{"formula": "wurtzite CdS", "case": "(11-20)-oriented surface, slab thickness = 4.2 Å", "xc": "DFT (PBE)", "mean distance to the closest neighbouring atom [Å]": 2.474, "separation of the film's two opposite outermost atomic planes [Å]": 2.408, "shortest interatomic distance [Å]": 2.474}
{"formula": "tetragonal Co2ZrSi2", "sg": "#139", "case": "(100)-oriented surface, slab thickness = 5.6 Å", "xc": "DFT (PBE)", "surface energy σ [J m-2]": 2.7}
{"formula": "CsKGe2I6", "sg": "R3m", "xc": "DFT (PBEsol)", "cell volume per atom [Å3/atom]": 40}
{"formula": "orthorhombic PtNiGeSi", "sg": "#31", "xc": "DFT (PBE)", "lattice parameter along the a axis [Å]": 3.568, "cell length b [Å]": 5.508, "lattice parameter c [Å]": 5.971, "density ρ [g/cm3]": 10.03, "mean distance to the closest neighbouring atom [Å]": 2.392, "shortest interatomic distance [Å]": 2.350}
{"formula": "Ni2GeO4", "sg": "Fd-3m", "xc": "rigid-ion Morse (force field)", "cell volume per atom [Å3/atom]": 10}
{"formula": "Mg4Se3Te", "sg": "Cm", "case": "(010) surface, 6.5 Å film", "xc": "DFT (PBEsol)", "calculated Eg^dir [eV]": 2.647}
{"formula": "orthorhombic Ga3PAsSb", "sg": "#44", "case": "(100)-oriented surface, slab thickness = 8.1 Å", "xc": "HSEsol", "E_vac − E_CBM [eV]": 3.9}
{"formula": "PdNiInSb", "case": "(100) film, about 7 Å thick (on the ordered crystal's own axes), with Au for the outermost In", "xc": "DFT (PBEsol)", "work function φ [eV]": 4.6}
{"formula": "tetragonal ordered Sn0.5Ge0.5O2", "sg": "#109", "xc": "DFT (PBE)", "cell volume per atom [Å3/atom]": 11}
{"formula": "hexagonal ordered W0.5Mo0.5SSe", "sg": "#187", "case": "Sb at the W position, 1 out of 4", "xc": "DFT (PBEsol)", "remark": "doubtful: it includes the strain energy of another functional's geometry", "substitutional energy [eV]": 4.8}
{"formula": "beta-Al2TiO5", "sg": "Cmcm", "xc": "DFT (r2SCAN)", "orientationally averaged effective hole mass (harmonic average) [m₀]": 1.054, "G_VRH [GPa]": 104.8, "E_Hill [GPa]": 268.2, "VRH Poisson's ratio": 0.280, "longitudinal sound speed in the polycrystalline material [km s⁻¹]": 9.596, "transverse elastic wave velocity in the polycrystal [km s⁻¹]": 5.308, "experiment": "Young's modulus = 13 GPa, Poisson's ratio = 0.3 (300 to 1260 K, mean over range, likely microcracked ceramic)"}
{"formula": "monoclinic ordered Sn0.5Ge0.5S1.5Se0.5", "sg": "#12", "case": "Cl at the S position (next to 1 Ge and 2 Sn), 1 out of 12", "xc": "DFT-LDA", "substitutional energy [eV]": -1.1}
{"formula": "C14 Be2Cr", "case": "(10-10)-oriented surface, slab thickness = 3.6 Å", "xc": "DFT-LDA", "remark": "doubtful", "work function φ [eV]": 4.8}
{"formula": "FePt2Ni", "sg": "P4/mmm", "xc": "EAM (force field)", "cell volume per atom [Å3/atom]": 13}
{"formula": "cubic TaRu3", "sg": "#221", "case": "(111)-oriented surface, slab thickness = 6.7 Å", "xc": "DFT (r2SCAN)", "work function φ [eV]": 4.8}
{"formula": "FeB2", "sg": "Pnma", "case": "(100) surface, 7.2 Å film", "xc": "LAK", "remark": "doubtful: it includes the strain energy of another functional's geometry", "surface energy σ [J m-2]": 2.6}